Calculated properties

[DFT (PBEsol)] cubic perovskite CaSnO3 (remark: doubtful): harmonic average of the effective mass of holes over crystal directions = 0.997 m0
[rev-vdW-DF2] Bi4 Ge1 Te7 (space group No. 164), at 4 GPa: harmonic average of the effective mass of holes over crystal directions = 0.035 m0